Computed values

compound & symmetry & method & avg. NN distance at the Sc site (3 neighbors) [Å] \\
\hline
ScB$_{2}$N$_{3}$ & No. 8 & PBE+D3(BJ) & 2.105 \\
ScB7N8 & Cm & PBE+D3(BJ) & 2.001 \\